Calculated properties

DFT (LDA) run on layered hexagonal GaN doped with 25 cat% Dy, held flat, fully relaxed Ga36Dy12N48 supercell, one special quasi-random structure (remark: not checked against measurements) finished: energy above the wurtzite phase = 304.1 meV per formula unit
optB88-vdW//rev-vdW-DF2 run on the reaction MoO2F2* → MoOF2* + O* on Mo(110) (remark: this method puts whole depositions too far uphill) finished: reaction energy relative to isolated adsorbed species, without coadsorbate interactions = -0.40 eV
r²SCAN-D4/SMD//B3LYP-D4 run on breaking of the Si-N bond by F⁻(aq) in silicon nitride modeled as the cluster SiH(OH)2-NHSiH3, associative attack at 1 molar etchant, with 3 more water molecules included explicitly (remark: this method missed its lab check; in ωB97M-V/SMD it lies below a neighboring minimum, so is no barrier from that side) finished: relative Gibbs energy of TS3 (Si-N scission and H transfer, 25 °C, separated reactants = 0) = 36.4 kJ mol⁻¹
a collision-limit estimate on PBE0-D3(BJ) run on gas-phase reaction TeCl(NCO) → TeCl + NCO (remark: not checked against measurements; spin-orbit coupling is treated only roughly) finished: log10(k∞,max/s⁻¹) at 200 °C = -10.0, log10(k∞,max/s⁻¹) at 300 °C = -5.3, log10(k∞,max/s⁻¹) at 400 °C = -2.0
HSE06 (partly with r²SCAN force constants) + T-matrix and Boltzmann transport run on C in Fd-3m, Ge on C's site, neutral, 1e20 defects/cm³ (remark: the same calculation in r2SCAN missed its lab check) finished: κL (300 K, boundary MFP 20 nm) = 64.3 W/(m·K), κL (300 K, boundary MFP 100 nm) = 175 W/(m·K), κL (300 K, boundary MFP 1000 nm) = 334 W/(m·K)
DFT (LDA) run on perovskite cell of 4 SrTiO3 units with 3 of its strontium atoms replaced by barium, lowest arrangement found, (111) film at -2% biaxial strain, space group Pm, pseudocubic axes a ≤ b ≤ c (remark: the same calculation in r2SCAN+rVV10 missed its lab check; functionals disagree on how polar it is; for one orientation of the dopants; the cell is polar, so this may be a frozen ferroelectric's response; r2SCAN+rVV10 missed a lab check of how strain shifts anatase's soft mode; omits the quantum motion that keeps real SrTiO3 non-polar) finished: soft TO mode frequency for E ∥ a = 80 cm^-1, soft-mode frequency (E ∥ b) = 80 cm^-1, soft TO mode frequency for E ∥ c = 80 cm^-1, relative contribution of the soft mode to the lattice dielectric constant along a = 0.26, fraction of the b-axis ionic permittivity due to the soft mode = 0.32, proportion of the ionic dielectric response along c arising from the soft phonon = 0.32
hybrid DFT (HSE06) run on polar orthorhombic (Pca21) ZrO2 with Gd on 18.8% of the cation sites and compensating vacancies on 4.69% of the O sites, stress-free, one quasi-random Zr26Gd6O61 cell, single domain, axis 1 the long one and 3 along the polarization as counted from fluorite (remark: not checked against measurements; the polar phase is strongly distorted; a more distorted form of the stress-free polar phase is lower; linear only in small strains) finished: 31 component of the piezoelectric stress tensor e = -0.11 C/m², 32 component of the piezoelectric stress tensor e = -0.40 C/m², 15 component of the piezoelectric stress tensor e = 0.08 C/m², 24 component of the piezoelectric stress tensor e = 0.69 C/m²
r²SCAN on HSE06 geometries run on monoclinic Ga2O3, substitutional arsenic on the oxygen site, q = +2, S = 1/2, 3-fold coordinated O site with a mean Ga–O distance of 1.91 Å, approximate C1 symmetry (remark: this charge is never the stable one) finished: total spin population on the As atoms = 0.54 electrons, total spin population on the Ga atoms = 0.10 electrons, total spin population on the O atoms = 0.36 electrons
LAK on r²SCAN geometries run on amorphous InGaZnO4 of low density (4.75 g/cm³), O atom (bonded to 1 Ga and 2 Zn at 1.87 to 1.98 Å), defect-free, quenched sample 4 (remark: such values missed their lab check; a learned potential made the glass) finished: oxygen-17 quadrupolar coupling C_Q = 4.05 MHz
r²SCAN+rVV10 run on Ir_2 on F-terminated Si(100)-(2×1), one F per dimer atom, lowest energy found, reactions with the surface allowed (remark: this method missed its lab check; an atom lies within the surface; it reacts with the surface, and a lower structure may well be missing) finished: Eb = [n E_adatom/slab − E_cluster/slab − (n − 1) E_slab]/n = 0.14 eV, ΔE per atom relative to bulk metal = 1.28 eV, Eb/n relative to isolated gas-phase atoms (positive = bound) = 6.30 eV
optB88-vdW//rev-vdW-DF2 run on reaction Rh(EtCp)(cod)* + O* → Rh(EtCp)* + cyclo[CH(O)CH2CH2CHCHCH2CH2CH]* on Rh(111), cod: 1,5-cyclooctadiene (remark: this method puts whole depositions too far uphill) finished: reaction energy relative to isolated adsorbed species, without coadsorbate interactions = -0.78 eV
r²SCAN+rVV10 run on (0001) surface of 4H-SiC with every top-layer Si atom terminated by a single OH, C atom (in C8H26N4Zr; bonded to 3 H and N; one of 8 alike) of reacted Zr(NMe2)4 (turned into C8H26N4Zr (with H2 from the slab, on O)), 1.02 nm⁻² coverage (remark: an idealized termination; other products may be lower) finished: d_C-H = 1.09 Å, d_C-N = 1.47 Å, height above the topmost non-hydrogen atom of the adsorbate-free surface = 2.5 Å